Computed values

tetragonal CuHf(001) surface (P4/nmm) by RPBE (remark: on (001), with the saddle 0.01 eV below the gas) → dissociative adsorption barrier of gas-phase O₂ (RPBE) 0.00 eV
orthorhombic Cu₃Pd₄Sb(100) surface (Pmma) by RPBE (remark: on the PdCu side of (100), next to Cu and Pd) → dissociative adsorption barrier of gas-phase O₂ (RPBE) 0.08 eV, DFT-RPBE O₂ dissociation barrier relative to the adsorbed molecule 0.37 eV, ETS for O₂ dissociation in RPBE 0.07 eV, RPBE dissociative adsorption energy of O₂ (adjacent fragments) -1.48 eV